[r2SCAN-D4//ωB97X-D3(BJ)] HfF4 + Si2H6 → HfHF3 + SiH3SiH2F (gas-phase ligand exchange) (remark: not checked against measurements): enthalpy change from reactants to products at 298 K = 104.7 kJ mol⁻¹
[ωB97M(2)//PBE0-D3(BJ)] gas-phase reaction SiH3Br → SiHBr + H2 (remark: not checked against measurements): molar enthalpy of reaction at 298 K = 193.5 kJ mol⁻¹
[CCSD(T)//PBE0-D3(BJ)] the gas-phase reaction Ta(OEt)5 + HF → TaF(OEt)4 + EtOH (remark: not checked against measurements): reaction enthalpy change, ΔH_rxn (298 K) = -36.2 kJ mol⁻¹
[PBE0-D3(BJ)//ωB97X-D3(BJ)] the gas-phase insertion Pt(CH3)2(CO)2 + SiH2 → Pt(SiH2CH3)(CH3)(CO)2 (remark: the same calculation in ωB97M-V missed its lab check on transition metals' reaction enthalpies): enthalpy change from reactants to products at 298 K = -324.9 kJ mol⁻¹
[PW6B95-D3(BJ)//ωB97X-D3(BJ)] gas-phase ligand exchange Al(CH3CH(CH3)O)(CH3)2 + Zn(C2H5)2 → Al(C2H5)(CH3)2 + Zn(CH3CH(CH3)O)(C2H5) (remark: not checked against measurements): enthalpy change from reactants to products at 298 K = 77.1 kJ mol⁻¹
[ωB97M-V//PBE0-D3(BJ)] gas-phase reaction W(OEt)5 → WH(OEt)4 + MeCHO (remark: not checked against measurements): reaction enthalpy change, ΔH_rxn (298 K) = 174.2 kJ mol⁻¹, Δ_rG (298 K, 1 bar) = 118 kJ mol⁻¹, Δ_rG (500 K, 1 bar) = 79 kJ mol⁻¹, Δ_rG (700 K, 1 bar) = 40 kJ mol⁻¹
[PW6B95-D3(BJ)//ωB97X-D3(BJ)] insertion Al(CH3)3(g) + SiCl2(g) → Al(SiCl2CH3)(CH3)2(g): enthalpy change from reactants to products at 298 K = -153.3 kJ mol⁻¹
[ωB97M-V//PBE0-D3(BJ)] gas-phase reaction Mo(C6H6)(CO)3 → Mo(C6H6)(CO)2 + CO (remark: this method missed its lab check): molar enthalpy of reaction at 298 K = 202.0 kJ mol⁻¹
[PBE0-D3(BJ)] gas-phase reaction Ba(OiPr)2 → BaH(OiPr) + Me2CO (remark: not checked against measurements): reaction enthalpy change, ΔH_rxn (298 K) = 218.7 kJ mol⁻¹, ΔS_rxn at 298 K and 1 bar = 181 J/(mol K)
[PW6B95-D3(BJ)//ωB97X-D3(BJ)] the gas-phase oxidative addition Co(CH2CHCH2)(CO)2 + HCl → CoH(CH2CHCH2)Cl(CO)2 (remark: the same calculation in ωB97M-V missed its lab check on transition metals' reaction enthalpies; a species has a lower, rearranged form; the path may end in a higher isomer of the product): enthalpy change from reactants to products at 298 K = -30.2 kJ mol⁻¹
[r2SCAN-D4//ωB97X-D3(BJ)] silylation channel of the gas-phase BCl3 + Si2Cl6 reaction leading to BCl2SiCl3 + SiCl4 (remark: not checked against measurements): enthalpy change from reactants to products at 298 K = 0.1 kJ mol⁻¹
[r2SCAN-D4//ωB97X-D3(BJ)] WCl6 + HN(CH3)2 → W(N(CH3)2)Cl5 + HCl (protonolysis, gas phase) (remark: the same calculation in ωB97M-V missed its lab check on transition metals' reaction enthalpies): enthalpy change from reactants to products at 298 K = -31.5 kJ mol⁻¹